DFT results

| crystal | space group | system | method | remark | result | experimental value |
|---|---|---|---|---|---|---|
| Sr2CoWO6 | Fm-3m | - | r2SCAN meta-GGA | - | lattice constant a 7.907 Å; density 6.906 g/cm³; mean distance to the nearest neighbour 2.109 Å | - |
| TiS3 | P2_1/m | +1.5% shear strain between [010] and [001] | rev-vdW-DF2 | doubtful: the gap is so narrow that the bands may be inverted | mean electron mass 0.84 m_e | - |
| Ir2AgCu4 | R3m | - | SevenNet-0 (machine-learned potential) | - | shear modulus (Hill average) 40.61 GPa; Young's modulus (Hill average) 112.2 GPa; elastic constant C11 260.7 GPa; elastic constant C12 159.3 GPa; elastic constant C13 96.36 GPa; elastic constant C33 212.1 GPa | - |
| NaCuZrSe3 | Cmcm | - | SevenNet-0 (machine-learned potential) | - | shear modulus (Hill average) 11.19 GPa; Young's modulus (Hill average) 30.16 GPa; Poisson's ratio (Hill average) 0.348; longitudinal speed of sound in a polycrystal 3.074 km/s; transverse speed of sound in a polycrystal 1.484 km/s; elastic Debye temperature 175.7 K | - |
| B2 RhAl | Pm-3m | - | HSE06 hybrid DFT | - | density of states within about 0.2 eV of the Fermi level 0.168 states/eV per atom; mean Fermi velocity 8.432 10⁵ m/s | - |
| Pd4AuCuSn4 | Pm | - | MACE-MPA-0 (machine-learned potential) | - | energy of formation -0.36 eV/atom | - |
| Al7AsSb6 | I-4m2 | - | r2SCAN meta-GGA | - | mean electron mass 0.26 m_e | - |
| Sn4SO7 | R3 | - | DFT-LDA | doubtful: it includes the strain energy of another functional's geometry | energy of formation -1.65 eV/atom | - |
| SrCu2O2 | I4_1/amd | - | r2SCAN meta-GGA | - | volume 14.7 Å³/atom | - |
| NbO | Pm-3m | +0.75% uniaxial strain along [111] | SCAN | - | density of states within about 0.2 eV of the Fermi level 0.331 states/eV per atom | - |
| FePt4Ni4 | I4/mmm | -1.6% uniaxial strain along [100] | MACE-MPA-0 (machine-learned potential) | - | energy relative to the unstrained cell 2.630 meV/atom; uniaxial stress, positive in tension -4.090 GPa | - |
| Zn4NiAuGa2 | P4/mmm | on the lattice of Zn4NiCuGa2 | HSE06 hybrid DFT | - | calculated band gap 0.00 eV | - |
| Mg2BeCo5B2 | P4/mbm | - | DFT (PBE) | - | net moment 0.00 μB/atom | - |
| In2Al4N3As3 | P3m1 | - | DFT (PBEsol) | - | volume 17.7 Å³/atom | - |
| GeSe2 | Fdd2 | +1.2% biaxial strain in the (100) plane | HSE06 hybrid DFT | - | calculated smallest direct gap 2.614 eV | unstrained GeSe2 (P21/c): band gap = 2.5 eV (crystalline) |
| Chevrel-phase Mo3Te4 | - | +2% uniaxial strain along [0001] | r2SCAN meta-GGA | - | calculated band gap 0.00 eV | unstrained Mo3Te4 (hR15, R-3): band gap = 0 eV (a metal, no gap) |
| VPd2Au | R-3m | - | DFT-LDA | doubtful: it includes the strain energy of another functional's geometry | energy relative to the P4/mmm structure 69.81 meV/atom | - |
| MoTe2F | R-3m | - | DFT (PBEsol) | - | density of states within about 0.2 eV of the Fermi level 0.600 states/eV per atom; mean Fermi velocity 3.697 10⁵ m/s | - |
| Fe2Sn | P6_3/mmc | - | HSE06 hybrid DFT | doubtful: it includes the strain energy of another functional's geometry | energy of formation 0.30 eV/atom | - |
| Al2CuInO5 | P3m1 | - | rev-vdW-DF2 | - | volume 10.7 Å³/atom | - |
| Be2Si2BiAs3 | C2 | - | HSE06 hybrid DFT | - | density 5.124 g/cm³; mean distance to the nearest neighbour 2.311 Å; lattice constant a 12.22 Å; lattice constant b 5.476 Å; lattice constant c 5.494 Å; β of the conventional cell 116.4 ° | - |
| BaLi4Y4 | I4/mmm | - | r2SCAN meta-GGA | - | density of states within about 0.2 eV of the Fermi level 1.004 states/eV per atom; elastic constant C11 47.94 GPa; elastic constant C12 1.64 GPa; elastic constant C13 11.06 GPa; elastic constant C33 43.18 GPa; elastic constant C44 10.16 GPa | - |
| BaHg2 | Imma | - | r2SCAN meta-GGA | - | volume 31.5 Å³/atom | - |
| Ti2PtNiSi2 | R3m | -1.2% uniaxial strain along [11-20] | BLYP | - | energy relative to the unstrained cell 1.398 meV/atom; uniaxial stress, positive in tension -2.139 GPa | - |